* Hf2FeIr2CoGa2 in P-4m2: r2SCAN (remark: doubtful) net magnetization 0.07 μB/atom
* Dy4SnSiS2 in I-4m2: HSE06 net magnetization 2.50 μB/atom
* Rh7Co in Fm-3m: r2SCAN (remark: not the ground state) net magnetization 0.49 μB/atom
* Gd2Ni2In in P4/mbm: r2SCAN net magnetization 2.91 μB/atom